DFT results

## interstitial H in amorphous In-Ga-Zn oxide (In:Ga:Zn = 1:2:1), 171-atom sample no. 4, Fermi level at the conduction band minimum, against ½H2
HSE06 (relaxed in HSE06) results
remark: a learned potential made the glass; the activation energy is too high, to judge by measurements
lowest formation energy plus long-range migration barrier (charge +1): 0.41 eV

## oxygen vacancy in amorphous mixed Ga–Zn oxide, metal ratio Ga:Zn = 1:5, simulation cell of 150 atoms, sample ID 5, Fermi level at the conduction band bottom, energies vs. ½O<sub>2</sub>
r²SCAN results
remark: a learned potential made the glass; not checked against measurements
lowest formation energy plus long-range migration barrier (charge +2): 4.24 eV

## interstitial H in loosely packed, low-density amorphous InGaZnO<sub>4</sub> (5.53 g/cm³), simulation cell of 168 atoms, sample ID 6, Fermi level at the conduction band bottom, energies vs. ½H<sub>2</sub>
HSE results
remark: a learned potential made the glass; the activation energy is too high, to judge by measurements
lowest formation energy plus long-range migration barrier (charge +1): 0.50 eV

## H interstitial in amorphous In-Ga-Zn-O (In:Ga:Zn = 3:1:1), simulation cell of 168 atoms, sample ID 1, Fermi level at the conduction band bottom, energies vs. ½H<sub>2</sub>
DD-PBE0 results
remark: a learned potential made the glass; the activation energy is too high, to judge by measurements
lowest formation energy plus long-range migration barrier (charge +1): 0.35 eV

## interstitial H in amorphous In-Zn oxide (In:Zn = 2:1), 168-atom sample no. 5, Fermi level at the conduction band minimum, against ½H2
HISS results
remark: a learned potential made the glass; the activation energy is too high, to judge by measurements
lowest formation energy plus long-range migration barrier (charge +1): 0.16 eV

## H interstitial in amorphous In-Ga-Zn-O (In:Ga:Zn = 10:1:1), simulation cell of 177 atoms, sample ID 5, Fermi level at the conduction band bottom, energies vs. ½H<sub>2</sub>
DD-PBE0 results
remark: a learned potential made the glass; the activation energy is too high, to judge by measurements
lowest formation energy plus long-range migration barrier (charge +1): 0.03 eV

## oxygen vacancy in amorphous mixed In–Zn oxide, metal ratio In:Zn = 1:2, simulation cell of 156 atoms, sample ID 6, Fermi level at the conduction band bottom, energies vs. ½O<sub>2</sub>
r²SCAN results
remark: a learned potential made the glass; not checked against measurements
lowest formation energy plus long-range migration barrier (charge +2): 3.10 eV

## interstitial H in amorphous In-Ga-Zn oxide (In:Ga:Zn = 5:1:6), 162-atom sample no. 6, Fermi level at the conduction band minimum, against ½H2
r²SCAN results
remark: a learned potential made the glass; the activation energy is too high, to judge by measurements
lowest formation energy plus long-range migration barrier (charge +1): -0.04 eV

## an O vacancy in amorphous In-Ga-Zn oxide (In:Ga:Zn = 1:1:2), mean over samples, Fermi level at the conduction band minimum, against ½O2
HISS results
remark: a learned potential made the glass; not checked against measurements
lowest formation energy plus long-range migration barrier (charge +2): 4.85 eV

## hydrogen interstitial defect in a-In-Ga-O, In/Ga = 3/1, simulation cell of 180 atoms, sample ID 3, Fermi level at the conduction band bottom, energies vs. ½H<sub>2</sub>
HISS results
remark: a learned potential made the glass; the activation energy is too high, to judge by measurements
lowest formation energy plus long-range migration barrier (charge +1): 0.39 eV

## hydrogen interstitial defect in a-In-Zn-O, In/Zn = 5/1, simulation cell of 174 atoms, sample ID 3, Fermi level at the conduction band bottom, energies vs. ½H<sub>2</sub>
HISS results
remark: a learned potential made the glass; the activation energy is too high, to judge by measurements; corrected for the glass's own relaxation
lowest formation energy plus long-range migration barrier (charge +1): -0.13 eV

## oxygen vacancy point defect in non-crystalline Ga<sub>2</sub>O<sub>3</sub>, simulation cell of 180 atoms, sample ID 6, Fermi level at the conduction band bottom, energies vs. ½O<sub>2</sub>
r²SCAN results
remark: a learned potential made the glass; not checked against measurements; corrected for the glass's own relaxation
lowest formation energy plus long-range migration barrier (charge +2): 4.83 eV

## an O vacancy in amorphous In-Ga oxide (In:Ga = 1:1), 180-atom sample no. 8, Fermi level at the conduction band minimum, against ½O2
HSE results
remark: a learned potential made the glass; not checked against measurements
lowest formation energy plus long-range migration barrier (charge +2): 3.63 eV

## oxygen vacancy in amorphous mixed Ga–Zn oxide, metal ratio Ga:Zn = 2:1, simulation cell of 168 atoms, sample ID 7, Fermi level at the conduction band bottom, energies vs. ½O<sub>2</sub>
HISS results
remark: a learned potential made the glass; not checked against measurements; the highest saddle's energy is only estimated; corrected for the glass's own relaxation
lowest formation energy plus long-range migration barrier (charge +2): 5.83 eV

## oxygen vacancy point defect in non-crystalline In<sub>2</sub>O<sub>3</sub>, simulation cell of 180 atoms, sample ID 3, Fermi level at the conduction band bottom, energies vs. ½O<sub>2</sub>
HISS results
remark: a learned potential made the glass; not checked against measurements
lowest formation energy plus long-range migration barrier (charge +2): 3.63 eV

## interstitial H in amorphous Ga-Zn oxide (Ga:Zn = 5:1), 174-atom sample no. 8, Fermi level at the conduction band minimum, against ½H2
HISS results
remark: a learned potential made the glass; the activation energy is too high, to judge by measurements
lowest formation energy plus long-range migration barrier (charge +1): 1.63 eV

## interstitial H in amorphous In-Ga-Zn oxide (In:Ga:Zn = 1:1:4), mean over samples, Fermi level at the conduction band minimum, against ½H2
HSE06 (relaxed in HSE06) results
remark: a learned potential made the glass; the activation energy is too high, to judge by measurements
lowest formation energy plus long-range migration barrier (charge +1): 0.32 eV

## H interstitial in amorphous In-Ga-Zn-O (In:Ga:Zn = 2:2:1), mean across samples, E<sub>F</sub> at CBM, reservoir ½H<sub>2</sub>
HSE results
remark: a learned potential made the glass; the activation energy is too high, to judge by measurements
lowest formation energy plus long-range migration barrier (charge +1): 0.28 eV

## hydrogen interstitial defect in a-In-Zn-O, In/Zn = 1/3, simulation cell of 153 atoms, sample ID 4, Fermi level at the conduction band bottom, energies vs. ½H<sub>2</sub>
r²SCAN results
remark: a learned potential made the glass; the activation energy is too high, to judge by measurements
lowest formation energy plus long-range migration barrier (charge +1): -0.03 eV

## oxygen vacancy in 2:1:1 amorphous In-Ga-Zn oxide (In:Ga:Zn cation ratio), simulation cell of 171 atoms, sample ID 5, Fermi level at the conduction band bottom, energies vs. ½O<sub>2</sub>
HSE06 (relaxed in HSE06) results
remark: a learned potential made the glass; not checked against measurements
lowest formation energy plus long-range migration barrier (charge +2): 3.39 eV

## hydrogen interstitial defect in a-In-Ga-O, In/Ga = 1/5, simulation cell of 180 atoms, sample ID 8, Fermi level at the conduction band bottom, energies vs. ½H<sub>2</sub>
DD-PBE0 results
remark: a learned potential made the glass; the activation energy is too high, to judge by measurements
lowest formation energy plus long-range migration barrier (charge +1): 1.28 eV

## H interstitial in amorphous In-Ga-Zn-O (In:Ga:Zn = 3:2:1), simulation cell of 174 atoms, sample ID 4, Fermi level at the conduction band bottom, energies vs. ½H<sub>2</sub>
HSE results
remark: a learned potential made the glass; the activation energy is too high, to judge by measurements
lowest formation energy plus long-range migration barrier (charge +1): -0.01 eV

## hydrogen interstitial defect in a-In-Zn-O, In/Zn = 1/1, mean across samples, E<sub>F</sub> at CBM, reservoir ½H<sub>2</sub>
HISS results
remark: a learned potential made the glass; the activation energy is too high, to judge by measurements
lowest formation energy plus long-range migration barrier (charge +1): 0.23 eV

## H interstitial in amorphous In-Ga-Zn-O (In:Ga:Zn = 4:2:3), simulation cell of 168 atoms, sample ID 2, Fermi level at the conduction band bottom, energies vs. ½H<sub>2</sub>
HSE06 (relaxed in HSE06) results
remark: a learned potential made the glass; the activation energy is too high, to judge by measurements
lowest formation energy plus long-range migration barrier (charge +1): 0.12 eV